{"formula": "MnNbS4", "sg": "No. 10", "xc": "r2SCAN+rVV10", "mean Bader basin volume (Mn) [Å³]": 9.4, "mean Bader basin volume (Nb) [Å³]": 11.8, "mean Bader basin volume (S) [Å³]": 24.5}